Simulation summary

rev-vdW-DF2 gives substitutional In on the Pt site (In_Pt) (site 2 of 3) in trigonal Pt3SSe5 [P3m1] (sublattice concentration 1/12) a lattice parameter a of 3.769 angstrom, a c of 14.94 angstrom, an average nearest-neighbor distance at the 6-coordinate dopant site of 2.675 angstrom and a per-atom volume change ΔV/V0 of 1.302 %. DFT (PBE) predicts that Ga4AlAs3Sb2 [Cm] has a heat of formation of -0.3 eV/atom. r2SCAN meta-GGA gives a freestanding sheet of ordered In0.5Ga0.5Se0.5S0.5 an electron effective mass m* of 0.23 m₀. r²SCAN+rVV10 predicts that monoclinic ZrTiN2O [Cc] has an electron effective mass m* of 1.34 m₀. WC gives a (111) thin film of Rb2S (thickness ~9 Å, Na replacing the outermost Rb atoms) an E_vac − E_VBM of 3.7 eV. DFT (PBEsol) predicts that a freestanding sheet of Hf2ReS3Se3 has a heat of formation of -1.0 eV/atom. DFT (PBE) predicts that a (110) film of SiO2 (about 12 Å thick, with S for the outermost O) has a work function of 4.0 eV. DFT (PBE) gives Ti2MoReS8 [Pmm2] a DOS within ~0.4 eV of EF of 0.433 states/eV per atom. PBE+D3(BJ) predicts that substitutional Bi on the Pt site (Bi_Pt) (site 2 of 3) in trigonal Pt3Se4Te2 [P3m1] (sublattice concentration 1/12) has a DOS within ~0.4 eV of EF of 0.327 states/eV per atom. PBE0+D3(BJ) predicts that the (100) surface of Y2ScInN4 [I-4m2] (4.8 Å film) has a theoretical minimum direct band gap of 2.621 eV. DFT (PBE) gives rhombohedral GeSi13 [R3m] a lattice parameter a of 3.880 angstrom and a c of 66.48 angstrom. DFT (PBEsol) gives monoclinic Cr5Te8 [C2/m] a Te–neighbour distance averaged over the 3 closest atoms of 2.693 angstrom. DFT (PBE) gives a (11-20) slab of trigonal ordered Sn0.25Si0.75 [P3m1] (12.2-Å-thick slab passivated with hydrogen) an E_vac − E_VBM of 4.4 eV. r2SCAN meta-GGA predicts that a neutral missing N atom (V_N) (site 1 of 2) in tetragonal Hf4N3 [I4/mmm] (35-atom host supercell) has an average outward displacement of the defect's nearest neighbors of 0.040 angstrom and a largest host-atom relaxation distance of 0.077 angstrom. DFT-LDA predicts that rhombohedral B6P [R-3m] has an average volume per atom of 8 Å³ per atom. r2SCAN meta-GGA predicts that hexagonal PaPt3 [P63/mmc] has an average volume per atom of 18 Å³ per atom. RPBE gives a (100) slab of VO2(R) (9.1 Å thick) a work function of 5.5 eV. In experiments on VO2 (P21/c), the work function is 4.81 eV. r2SCAN meta-GGA predicts that perovskite MgCNi3 (remark: doubtful) has a DOS within ~0.4 eV of EF of 0.651 states/eV per atom. RPBE predicts that rhombohedral MoIr [R-3m] has a DOS within ~0.2 eV of EF of 0.796 states/eV per atom and a mean Fermi velocity ⟨vF⟩ of 6.363 10⁵ m/s. DFT (PBE) predicts that monoclinic ScIn3Al2N6 [Cm] has an average volume per atom of 14 Å³ per atom. DFT (PBE) gives a (110) slab of orthorhombic CrB4 [Immm] (7.2 Å thick) (remark: doubtful) a DOS within ~0.2 eV of EF of 0.383 states/eV per atom. DFT (PBEsol) predicts that a (100) slab of tetragonal Pb2SnTiO6 [I4/m] (5.7 Å thick) has an E_vac − E_VBM of 4.4 eV. PBEsol+D3(BJ) predicts that a (001) film of RbF (about 11 Å thick, with K for the outermost Rb) has an E_vac − E_VBM of 5.8 eV. DFT-LDA predicts that a freestanding sheet of monoclinic ordered GeS0.5Se0.5 [P21/m] (3L) has an electron affinity χ of 3.9 eV. DFT (PBE) gives In substituting for Hg in cinnabar HgTe [P3121] (1 in 12) a substitution energy of 0.1 eV. r2SCAN meta-GGA gives a (11-20) slab of hexagonal Mg2PCl [P-6m2] (13.4 Å thick) an E_vac − E_VBM of 5.1 eV. PBE+D4 predicts that a (100) slab of monoclinic CaMgH4 [P21/m] (17.3 Å thick) has an electron affinity χ of 3.3 eV. DFT (PBEsol) predicts that the (11-20) surface of MgZnO2 [P3m1] (8.2 Å film) has an electron affinity χ of 3.7 eV. vdW-DF-C09 gives a (001) slab of monoclinic ordered Ge0.5Si0.5O2 [P21] (21.1 Å thick) an E_vac − E_VBM of 8.0 eV. HSE06 hybrid DFT predicts that substitutional vanadium on the Cd site in trigonal ordered Cd0.5Hg0.5S0.5Te0.5 [P3m1] (11.1% V-doped, at a (0001) biaxial strain of +0.8% (ordered structure's axes)) has a theoretical energy gap between occupied and unoccupied states of 0.000 eV, a total spin magnetic moment of the cell of 3 μB and a maximum site-projected spin moment of 2.011 μB. DFT (PBEsol) gives the (11-20) surface of MgCd2ZnS4 [P3m1] (4.0 Å film) an electron affinity χ of 3.6 eV. DFT (PBEsol) predicts that HfZrAu4 [C2/m] has a heat of formation of -0.6 eV/atom.